Calculated properties

With r2SCAN+rVV10, we obtain for AlN(101̄0) (P6₃mc) covered by CuBSe₂(103) (I4̄2d) a work of separation W_sep of 1.26 J/m², a shortest nearest-neighbour distance across the interface of 1.91 angstrom and an interfacial dipole energy of 0.321 eV. Calculations on FePt(001) (P4/mmm) covered by CoGa(110) (Pm3̄m) with r2SCAN+rVV10 yield a work of separation W_sep of 4.25 J/m², a shortest nearest-neighbour distance across the interface of 2.29 angstrom and a Φ(CoGa) − Φ(FePt) of 0.512 eV. With r2SCAN+rVV10, we obtain for MoS₂(0001) (P6₃/mmc) covered by ZnSnAs₂(110) (I4̄2d) a work of separation W_sep of 0.258 J/m², a shortest nearest-neighbour distance across the interface of 3.21 angstrom and an interfacial dipole energy of -0.121 eV. Calculations on C2/m MnPS3(001) on 4H SiC(0001)A with r2SCAN+rVV10 yield a work of separation W_sep of 1.37 J/m², a shortest nearest-neighbour distance across the interface of 1.66 angstrom and an interfacial dipole energy of -0.583 eV. Calculations on the interface between Bi(0001) and ZnO(101̄0) with r2SCAN+rVV10 (remark: this method failed a lab check: a work of adhesion's change between two substrates) yield a work of separation W_sep of 0.570 J/m² and a work of adhesion (limited to the metal's work of cohesion) of 0.573 J/m². With r2SCAN+rVV10, we obtain for I41/a BaWO4(101) on I4/mmm Rb2HgO2(110), fit 2 a work of separation W_sep of 0.629 J/m², a shortest nearest-neighbour distance across the interface of 2.55 angstrom and an interfacial dipole energy of -0.268 eV. With r2SCAN+rVV10, we obtain for ZnGeAs₂(100) (I4̄2d) covered by SrBi₂Ta₂O₉(100) (Cmc2₁) a work of separation W_sep of 1.28 J/m², a shortest nearest-neighbour distance across the interface of 1.81 angstrom and an interfacial dipole energy of 0.682 eV. Calculations on MoTe₂(0001) (P6₃/mmc) covered by Nd₂O₂Te(101) (I4/mmm) with r2SCAN+rVV10 yield a work of separation W_sep of 0.460 J/m², a shortest nearest-neighbour distance across the interface of 3.41 angstrom and an interfacial dipole energy of -1.06 eV.